Simulation summary

[r2SCAN+rVV10] monoclinic Br3Cl2Li3O4 (space group C2, No. 5): mass per unit volume = 2.72 g cm⁻³, E_hull (compound itself excluded from the hull) = 233 meV/atom, cohesive energy Ec = 2.73 eV/atom
[r2SCAN meta-GGA] MoSi2-type PdZr2 (space group I4/mmm, No. 139): mass per unit volume = 7.97 g cm⁻³, E_hull (compound itself excluded from the hull) = -40 meV/atom, electronic density of states at the Fermi level N(EF) = 0.62 per eV per atom [measured: PdZr2 (amorphous): density = 7.85 g/cm³ (melt-spun metallic glass, nominal composition)]